Simulation summary

tantalum hemicarbide (Ta2C) [No. 164], solute Na atoms, chemical potentials bounded by the elemental phases or spontaneous vacancy formation, competing compounds not considered | r2SCAN meta-GGA (remark: not checked against measurements) | activation energy for interstitial diffusion at equilibrium under Ta-rich conditions, referenced to the most stable site 5.84 eV | activation energy for interstitial diffusion at equilibrium under C-rich conditions, referenced to the most stable site 6.94 eV
the reaction H2* → 2 H* on Rh(211) precovered with 7.5 O per nm², 1.07 nm² cell | optB88-vdW//rev-vdW-DF2 (remark: the same calculation in rev-vdW-DF2 missed its lab check on clean surfaces' barriers) | activation energy from the adsorbed reactant 0.05 eV | transition-state energy relative to the separately adsorbed products 0.31 eV | transition-state destabilisation relative to the clean surface, both energies referenced to the gas (positive = less stable) 0.31 eV
diamond cubic Si [Fd-3m], Ge on Si's site next to S on Si's site, net spin 0 μB at charge +2 and 1 μB at charge +1 | HSE06 hybrid DFT | configuration coordinate displacement ΔQ for the +2/+1 transition 1.96 amu^½ Å | max. atomic displacement, +2/+1 0.17 angstrom
Ru(C2H4)F4 adsorbed on the Al/Ru-terminated RuAl(110) surface | optB88-vdW//rev-vdW-DF2 (remark: the same calculation in rev-vdW-DF2 missed its lab check; some starts fell apart, so it may be short-lived) | formation energy taking Ru(s), CH4(g), HF(g) and H2(g) as the reference states -0.28 eV
amorphous In-Ga-Zn oxide (In:Ga:Zn = 1:2:1), Ga atom (bonded to 4 O; 3.74 Å from the defect) at interstitial H (charge -1; as H on metal; nearest metals Ga at 1.5 Å, Zn at 2.3 Å, Ga at 3.1 Å, Ga at 3.2 Å and Ga at 3.2 Å) | r2SCAN meta-GGA (remark: not checked against measurements; a learned potential made the glass; usually not the lowest form at this charge; without the cell's charged background, about 0.2 eV higher per unit of positive charge; with the core hole its sign may differ) | ΔE_B(Ga 1s, initial state) with respect to the pristine-film Ga average -0.15 eV | Ga 1s binding energy shift without final-state effects, relative to the same atom in the absence of the defect 0.07 eV
near-interface P_Si in the Si4O5N2/Si(001) system, d = 1.6 Å from interface 2 into a-Si4O5N2, first shell 1 N / 3 O | TASK (remark: one site in one model; shallow levels aren't counted) | stable charge state throughout the Si band gap 1 e
a-Si3N4 surface at coverages of 4.3 nm⁻² for NH2 and 4.3 nm⁻² for NH, etch step (*N)2(*NH)Si(NH2) + HF(g) + NH3(g) → (*N)(*NH)SiF(NH2) + *NH + NH3(g) (HF breaking the Si-N back bond (to *N), with NH3 as the proton's relay), Si center with Si-N distances of 1.71, 1.71, 1.81 and 1.85 Å before reaction, 1.81 Å bond cleaved, 1.16 nm² simulation cell | rev-vdW-DF2//r2SCAN+rVV10 (remark: not checked against measurements; one patch of a glass that a learned potential made; one site of one small amorphous model; the surface is metastable, as it has a lower form) | ΔE_r for the most favorable site identified (isolated reactants → isolated products) -1.97 eV
gallium nitride (GaN), substitutional Li impurity at the Ga site neighboring a H interstitial defect (Li(Ga)–H(i)), charge 0, spin 1/2, about Cs symmetry, nucleus: N with 3 Ga at 1.94 to 1.98 Å and 1 Li at 2.12 Å, with the most spin | HSE06 hybrid DFT | net p-electron spin within the atom's projector augmented-wave sphere 0.502 electrons
indium phosphide (InP), substitutional Cr impurity at the In site (Cr(In)), lowest-energy structure taken separately for each charge | DD-r2SCAN | (+/0) level relative to the valence band maximum 0.36 eV | rate of change with pressure of E_T − E_V for the (+1/0) level 4 meV/GPa | pressure dependence of the (+1/0) level depth below E_C, d(E_C − E_T)/dP 83 meV/GPa [measured: InP (F-43m): defect level above the valence band 0.56 eV (for Cr, donor, isolated substitutional, temperature-dependent Hall)]
H diffusion along the coincidence interface between Ir (111) and the Al-terminated (0001) face of α-Al2O3, 3:1 surface unit cells, twist angle 30°, in-plane strain in Al2O3 of -1.1% and -1.1% | DFT (PBEsol) (remark: the same calculation in r2SCAN missed its lab check; an idealized interface; the cell's two interfaces act on each other across the thin layer) | hydrogen interstitial migration energy in the [-101] direction 0.22 eV | hydrogen interstitial migration energy in the [1-21] direction 0.22 eV
InAs(110) surface without adsorbates, reaction WF6 → WF5* + F* (dissociative adsorption), lateral cell area of 1.57 nm² | HSE06-D3(BJ)//r2SCAN+rVV10 (remark: not checked against measurements) | adsorption energy of the reactant before it reacts (negative values mean binding) -0.68 eV | ΔE_rxn from the separated reactants to the product -0.22 eV
amorphous indium gallium oxide with an atomic In:Ga ratio of 2:1, O atom (bonded to 2 In and 2 Ga; to 1 In and 2 Ga without the defect; 3.30 Å from the defect) at an O vacancy with one H 2.8 Å away (charge -1; as H on metal; the missing O was bonded to 2 In and 2 Ga; the metals nearest to the vacant site are In at 1.8 Å, Ga at 1.9 Å, In at 2.2 Å, Ga at 2.5 Å and Ga at 3.6 Å) | LAK on r2SCAN geometries (remark: such values missed their lab check; a learned potential made the glass; metals trap two of the electrons, and in HSE06 such forms are almost never as stable as charge +1; includes a lasting rearrangement of the glass) | ¹⁷O quadrupole coupling constant (C_Q) 1.74 MHz